Computed values

InAuBaAs$_{2}$ (space group P3m1), neutral Au antisite on the As site (3-fold site), periodic cell with 30 atoms by PBEsol => average outward relaxation of the first-neighbor shell around the defect 0.004 Å, maximum change in position of a host atom 0.223 Å